Computed values

| formula | space group | functional | mass density [g/cc] | cohesive energy per atom [eV atom⁻¹] | N(EF) [per eV per atom] |
|---|---|---|---|---|---|
| SrPt3Be2 | P6/mmm, no. 191 | DFT-r2SCAN | 12.27 | 5.30 | 0.29 |